Calculated properties

GGA-PBEsol run on BaCaTe4 in P4/nbm, (100) surface, 10.3 Å film finished: electron affinity χ = 3.6 eV
HSE06 hybrid DFT run on BaMnAlIn2 in P4/mmm, #123 finished: computed VBM–CBM gap = 0.0 eV
HSE06 hybrid DFT run on Na3LiO4 in Cm finished: computed VBM–CBM gap = 4.1 eV
HSEsol run on SrCoSi in P4/nmm, #129 finished: density of states N(E) averaged over approximately E_F ± 0.2 eV = 0.401 states/eV per atom
r2SCAN meta-GGA run on MgSc2SnO6, (10-10) slab, about 9 Å thick (on the ordered crystal's own axes), with In for the outermost Sc finished: electron affinity χ = 4.7 eV
HISS+SOC run on hexagonal Cr2N, point defect In_Cr, 1 in 18 finished: density of states N(E) averaged over approximately E_F ± 0.4 eV = 0.250 states/eV per atom
r2SCAN meta-GGA run on Y4AuAg3 in P4/mmm, #123, neutral point defect Y_i, 32-atom cell finished: largest atomic shift in the host crystal = 1.348 angstrom
SCAN+rVV10 run on β-CsBiS2(001) surface, 3.6 Å film finished: E_vac − E_VBM = 4.5 eV
r2SCAN meta-GGA run on Cd5ZnTe6 in Pm, #6, neutral point defect H_i, 24-atom cell, from the pure elements finished: E_f = 1.9 eV
GGA-PBEsol run on Sc2S3 in R-3, #148, point defect Ti_Sc (site 1 of 3), 1 in 12 finished: substitutional energy = 1.6 eV
GGA-PBEsol run on PtPd2Te3Se3 in P3m1, neutral Pd vacancy (site 1 of 2), 36-atom cell, from the pure elements finished: E_f = 1.9 eV
rMS-RPBEl run on YZnRhGe2 in I-4m2, (100) surface, 4.0 Å film finished: WF = 3.8 eV